crystal  space group  theory  remark  net moment [μB/atom]
PtP3  Im-3  r²SCAN  -  0.00
Pb2K2O3  I2_13  r2SCAN+rVV10  -  0.00
Na3K3Sb2  P2_1/m  r2SCAN+rVV10  -  0.00
BaSeO3  R3m  r²SCAN  -  0.00
Tc2PaSi2  I4/mmm  r²SCAN  the magnetic order is undecided  0.09
Al3Pb5F19 phase V  -  r²SCAN  -  0.00
Y2PbBr4Cl4  C2/m  rev-vdW-DF2  -  0.00
ScGeB  Cmcm  r²SCAN  -  0.00
ScSbSi2Te6  R3  optB86b-vdW  -  0.00
Cd2SeBr2  P3m1  HSE06+D3  -  0.00
Be3SrP3  P4_2mc  r²SCAN  -  0.00
Sr3Si2As4  C2/c  r2SCAN+rVV10  -  0.00
rhombohedral CuI  R-3m  optB86b-vdW  -  0.00
Na5MgSnSb  P-6m2  r2SCAN+rVV10  -  0.00
AgNa2  I4/mcm  r²SCAN  -  0.00
ZrLu2Sb2  P4/nmm  r2SCAN+rVV10  -  0.00